First-principles data

At the DFT (PBEsol) level, C4H7I2NS2 (Cc) (+0.8% uniaxial strain along [010]) (remark: without LO-TO splitting) shows an ω_max(Γ) of 3053 cm⁻¹.
According to SevenNet-0 (machine-learned potential), FePdAl2 (P4/mmm) (remark: without LO-TO splitting) has an ω_max(Γ) of 374 cm⁻¹.
According to rVV10, C5H4N2O2 (P21/m) (under 1 GPa) (remark: without LO-TO splitting) has an ω_max(Γ) of 3192 cm⁻¹.
According to r2SCAN meta-GGA, Ti3VCrN5 (R3m) (remark: doubtful; without LO-TO splitting) has an ω_max(Γ) of 642 cm⁻¹.
At the r2SCAN meta-GGA level, Sn3Si2GeN8 (Cm) (under 10 GPa) (remark: without LO-TO splitting) shows an ω_max(Γ) of 940 cm⁻¹.
According to SevenNet-0 (machine-learned potential), Pb2KCuS2F2 (P-4m2) (remark: without LO-TO splitting) has an ω_max(Γ) of 288 cm⁻¹.
At the MACE-MPA-0 (machine-learned potential) level, V3Mn4Si (Pmmm) (remark: without LO-TO splitting) shows an ω_max(Γ) of 315 cm⁻¹.
At the HSE06+D3(BJ) level, C6H2F4O2 (P21/c) ((010)-plane biaxial strain: +1%) (remark: without LO-TO splitting) shows an ω_max(Γ) of 3513 cm⁻¹.